Simulation summary

YCuAl (P-62m) by r²SCAN -> density 5.22 g/cm³, energy above competing phases -49 meV/atom, cohesive energy 4.36 eV/atom, states at Fermi level 0.60 per eV per atom
K2PdO2 (Immm) by r²SCAN -> density 4.47 g/cm³, energy above competing phases -74 meV/atom, cohesive energy 3.48 eV/atom [experiment: density 4.436 g/cm³ (X-ray density, X-ray diffraction)]
ilmenite-type CuVO3 (R-3) by r²SCAN -> density 5.47 g/cm³, energy above competing phases -4 meV/atom, cohesive energy 5.33 eV/atom
InGa3Te4 (P63mc) by r2SCAN+rVV10 -> density 5.47 g/cm³, energy above competing phases 17 meV/atom, cohesive energy 3.12 eV/atom
La10Si8O3 (P6/mmm) by r²SCAN -> density 5.65 g/cm³, energy above competing phases 8 meV/atom, cohesive energy 5.54 eV/atom, states at Fermi level 0.50 per eV per atom
Cu2SiTe2Se (Cmc21) by r²SCAN -> density 5.62 g/cm³, energy above competing phases 64 meV/atom, cohesive energy 3.41 eV/atom
Hf4CoN2 (Cmcm) by r²SCAN -> density 13.20 g/cm³, energy above competing phases -3 meV/atom, cohesive energy 6.95 eV/atom, states at Fermi level 0.36 per eV per atom
CaCu2O3 (Pmmn) by r2SCAN+U -> density 4.93 g/cm³, energy above competing phases 30 meV/atom
SrCoRuO5 (C2/c) by r2SCAN+U -> density 5.29 g/cm³, energy above competing phases 37 meV/atom
NaGdTiO4 (Pbcm) by r²SCAN -> density 5.49 g/cm³, energy above competing phases 13 meV/atom, cohesive energy 6.24 eV/atom
HgCd4Te5 (R3m) by r2SCAN+rVV10 -> density 6.18 g/cm³, energy above competing phases 2 meV/atom, cohesive energy 2.30 eV/atom
LiFeAs (P4/nmm) by r²SCAN -> density 4.84 g/cm³, energy above competing phases -11 meV/atom, cohesive energy 3.53 eV/atom, states at Fermi level 0.08 per eV per atom
Li3F2 (R-3m) by r2SCAN+rVV10 -> density 1.93 g/cm³, energy above competing phases 78 meV/atom, cohesive energy 3.81 eV/atom, states at Fermi level 0.07 per eV per atom
CePtGa4 (Cmcm) by r²SCAN -> density 9.01 g/cm³, energy above competing phases 33 meV/atom, cohesive energy 4.23 eV/atom, states at Fermi level 0.44 per eV per atom
SrZn2O3 (Cmc21) by r²SCAN -> density 5.19 g/cm³, energy above competing phases 22 meV/atom, cohesive energy 4.26 eV/atom
3R-CuGaO2 by r2SCAN+U -> density 6.28 g/cm³, energy above competing phases -27 meV/atom [experiment: density 6.034 g/cm³ (X-ray)]